{"compound": "(100)-oriented Si substrate (2×1, every dimer atom bonded to one H) relative to an amorphous SiO2 substrate (4.1 OH/nm²)", "system": "initial uptake of tricarbonyl(trimethylenemethane)ruthenium after the inhibitor (dimethylamino)trimethylsilane (100 Pa; a layer with a one-molecule gap in each cell wherever it stays), partial pressure of the precursor: 10 Pa", "method": "transition-state theory on rev-vdW-DF2//r²SCAN+rVV10 (no better than guessing on published processes)", "remark": "this method missed its lab check on sticking probabilities; first steps on ideal surfaces, not a film's selectivity; one patch of a glass that a learned potential made; the limits are for a further step that takes 1 s or no time; the reference surface relaxed to a lower form; the slab has a lower form; this approach missed its lab check on selectivity; uptake on H-terminated Si is rough; uptake on SiO2 is rough", "lower limit of log10 of the uptake rate on H-terminated Si over that on SiO2 (250 °C)": 1.9, "upper limit of log10 of the uptake rate on H-terminated Si over that on SiO2 (250 °C)": 4.4}